Simulation summary

GeTi2 (I4/mcm, tetragonal) was studied in LDA (VWN) (remark: doubtful: it includes the strain energy of another functional's geometry), where its energy relative to the P-62m structure equals 57.99 meV/atom. TiNbGe (I4/mmm) was studied in LDA (remark: doubtful: it includes the strain energy of another functional's geometry), where its energy relative to the P-62m structure equals 39.58 meV/atom. SiTiZr (P4/nmm, tetragonal) was studied in SCAN (remark: doubtful: it includes the strain energy of another functional's geometry), where its energy relative to the P-62m structure equals 25.98 meV/atom. GePd2 (P4/nmm, tetragonal) was studied in PET-OMat-S (machine-learned potential), where its energy relative to the P-62m structure equals 50.24 meV/atom.